First-principles data

A neutral manganese vacancy defect (site 2 of 2) in Cs₂Mn₃Te₄ (space group Ibam, No. 72) (36-site supercell) was studied in r2SCAN+rVV10 (remark: not the ground state), where its net spin moment of the cell equals 53 μB and its largest spin moment on one atom equals 4.537 μB.
A neutral lithium vacancy defect in Cs₃Li₂Br₅ (space group Imm2, No. 44) (30-site supercell) was studied in DFT (PBEsol) (remark: doubtful), where its net spin moment of the cell equals 0.318 μB and its largest spin moment on one atom equals 0.139 μB.
Neutral phosphorus on the iodine site in Ba₂PI (space group R3̄m, No. 166) (28-site supercell) was studied in TM, where its net spin moment of the cell equals 2 μB and its largest spin moment on one atom equals 0.425 μB.
Within GAM, a neutral bromine interstitial in NaSrLaBr₆ (space group P3, No. 143) (27-site supercell) is found to have a net spin moment of the cell of 1 μB and a largest spin moment on one atom of 0.401 μB.
A substitutional fluorine impurity at the oxygen site in MnPbTeO₆ (space group P312, No. 149) (2.78% F substitution) was studied in r2SCAN meta-GGA (remark: not the ground state), where its net spin moment of the cell equals 19 μB and its largest spin moment on one atom equals 3.408 μB.
A substitutional tin impurity at the manganese site in Ca₃MnNiO₆ (space group R3̄c, No. 167) (1 in every 4 substituted) was studied in r2SCAN+rVV10 (remark: not the ground state), where its net spin moment of the cell equals 17 μB and its largest spin moment on one atom equals 2.572 μB.
Within r2SCAN meta-GGA, a substitutional hafnium impurity at the tantalum site (next to 12 Co, 3 Ta and 1 Ti) in TiTa₂NbCo₈ (space group Cm, No. 8) (1 in every 6 substituted) (remark: doubtful: two programs disagree under PBEsol) is found to have a net spin moment of the cell of 33.32 μB.
A substitutional lead impurity at the aluminum site in a sheet of aluminium chloride (1 in every 8 substituted) was studied in DFT-LDA (remark: doubtful: the moment doesn't fit the electron count, so bands are partly filled on this k-mesh), where its net spin moment of the cell equals 0.691 μB and its largest spin moment on one atom equals 0.135 μB.
A neutral scandium vacancy defect (9-fold site) in Sc₂V₂GeSi (space group P4mm, No. 99) (24-site supercell) was studied in DFT (PBEsol) (remark: doubtful), where its net spin moment of the cell equals 0.000 μB.
A substitutional lithium impurity at the beryllium site in Sr₃BeN₂O (space group P4/mmm, No. 123) (1 in every 4 substituted) was studied in DFT (PBEsol) (remark: doubtful: the moment doesn't fit the electron count, so bands are partly filled on this k-mesh), where its net spin moment of the cell equals 0.555 μB and its largest spin moment on one atom equals 0.111 μB.
Si substituting for P in FePS (space group P21/c) (12.5% Si) was studied in r2SCAN+rVV10, where its net spin moment of the cell equals 1 μB and its largest spin moment on one atom equals 1.071 μB.
Within r2SCAN meta-GGA, a neutral palladium vacancy defect in PdAg₂F₅ (space group P1̄, No. 2) (32-site supercell) is found to have a net spin moment of the cell of 0.000 μB.
A neutral copper vacancy defect in Ca₃Mg₂Cu₂P₄ (space group P3̄m1, No. 164) (33-site supercell) was studied in r2SCAN meta-GGA (remark: doubtful), where its net spin moment of the cell equals 0.250 μB and its largest spin moment on one atom equals 0.032 μB.
Within r2SCAN+D3(BJ), a substitutional germanium impurity at the gallium site (site 6 of 8) in Ga₈TeSe₅S₂ (space group P1, No. 1) (1 in every 16 substituted) (remark: doubtful: the moment doesn't fit the electron count, so bands are partly filled on this k-mesh) is found to have a net spin moment of the cell of 0.766 μB and a largest spin moment on one atom of 0.084 μB.
Within r2SCAN meta-GGA, a neutral N vacancy (site 3 of 4) in Sn3Si3N8 (space group C2) (28-atom cell) is found to have a net spin moment of the cell of 1 μB and a largest spin moment on one atom of 0.169 μB.
A substitutional antimony impurity at the sulfur site (site 2 of 3) in indium(III) sulfide (space group P1, No. 1) (1 in every 21 substituted) was studied in r2SCAN+D3(BJ), where its net spin moment of the cell equals 1 μB and its largest spin moment on one atom equals 0.244 μB.
A neutral Cu interstitial in LaZnF5 (space group C2/c) (28-atom cell) was studied in DFT (PBEsol), where its net spin moment of the cell equals 1 μB and its largest spin moment on one atom equals 0.245 μB.
A substitutional selenium impurity at the fluorine site in sellaite (magnesium fluoride) (1-in-16 doping, with -1% equibiaxial strain parallel to (001)) was studied in DFT (PBEsol), where its net spin moment of the cell equals 1 μB and its largest spin moment on one atom equals 0.506 μB.
Within r2SCAN meta-GGA, a neutral Ga interstitial in CsFeGaF6 (space group P312) (27-atom cell) (remark: doubtful: the moment doesn't fit the electron count, so bands are partly filled on this k-mesh) is found to have a net spin moment of the cell of 12.43 μB and a largest spin moment on one atom of 3.571 μB.
Within r2SCAN meta-GGA, a substitutional calcium impurity at the gallium site in IGZO (space group R3m, No. 160) (1 in every 7 substituted) (remark: doubtful: the moment doesn't fit the electron count, so bands are partly filled on this k-mesh) is found to have a net spin moment of the cell of 0.556 μB and a largest spin moment on one atom of 0.059 μB.
A neutral Sn-on-S antisite (site 2 of 4) in ZrSnPt2S8 (space group P-3m1) (36-atom cell) was studied in N12-SX, where its net spin moment of the cell equals 0.000 μB and its largest spin moment on one atom equals 0.000 μB.
A substitutional bromine impurity at the oxygen site in akimotoite (magnesium metasilicate) (16.7% Br substitution) was studied in r2SCAN meta-GGA, where its net spin moment of the cell equals 1 μB and its largest spin moment on one atom equals 0.126 μB.
Within HSE06 hybrid DFT, a substitutional arsenic impurity at the selenium site (site 2 of 5) in Cd₈S₃Se₅ (space group P3m1, No. 156) (1 in every 15 substituted) (remark: doubtful: the k-mesh, or the interpolation on it, may be too coarse) is found to have a net spin moment of the cell of 0.000 μB and a largest spin moment on one atom of 0.000 μB.
Within r2SCAN meta-GGA, a substitutional gallium impurity at the platinum site in Sr₃CoPtO₆ (space group R3̄c, No. 167) (1 in every 4 substituted) is found to have a net spin moment of the cell of 13 μB and a largest spin moment on one atom of 2.725 μB.
Within r2SCAN-L, N substituting for O (6-fold site) in Rb2LaNb2O7Cl (space group P4/mmm) (7.14% N) is found to have a net spin moment of the cell of 1 μB.
Within r2SCAN meta-GGA, Sn substituting for V in a sheet of VTe4 (1 in 4) (remark: doubtful: the moment doesn't fit the electron count, so bands are partly filled on this k-mesh) is found to have a net spin moment of the cell of 4.031 μB and a largest spin moment on one atom of 2.124 μB.
Within DFT-LDA, As substituting for S in Rb2NiS2 (space group Immm) (12.5% As) is found to have a net spin moment of the cell of 1 μB and a largest spin moment on one atom of 0.292 μB.
Within rVV10, a neutral Se-on-Ga antisite (site 4 of 4) in Ga2TeSe (space group P-1) (32-atom cell) is found to have a net spin moment of the cell of 1 μB and a largest spin moment on one atom of 0.301 μB.
Mo substituting for Nb in RbNbAsO5Cl (space group P4/nmm) (1 in 4) was studied in r2SCAN meta-GGA, where its net spin moment of the cell equals 1 μB and its largest spin moment on one atom equals 0.496 μB.
A neutral arsenic vacancy defect in Al₆P₄AsSb (space group Pm, No. 6) (48-site supercell) was studied in r2SCAN+rVV10, where its net spin moment of the cell equals 1 μB and its largest spin moment on one atom equals 0.192 μB.
A neutral Mg vacancy in MgZn2S3 (space group I-4m2) (30-atom cell) was studied in DFT (PBEsol) (remark: doubtful: the moment doesn't fit the electron count, so bands are partly filled on this k-mesh), where its net spin moment of the cell equals 1.778 μB and its largest spin moment on one atom equals 0.209 μB.
A substitutional chromium impurity at the gallium site in α-silver gallium oxide (25% Cr substitution) was studied in AM05+U, where its net spin moment of the cell equals 3 μB and its largest spin moment on one atom equals 3.037 μB.